According to r2SCAN+rVV10, I4/mmm NbGa3(001) on P-4m2 Ga2AsP(100) [zincblende (110)] has a shortest distance across of 2.57 Å and an interface dipole of -0.30 eV.
According to HSE06, F as an interstitial at the interface of Er3Si5(11-21) on Si(001) (1.69×10¹⁴ per cm²) (remark: a coarse k-mesh; a lone dopant may differ; an idealized interface; the same calculation in r2SCAN failed its lab check) has a shift of the electron barrier (doped less clean) of 0.02 eV.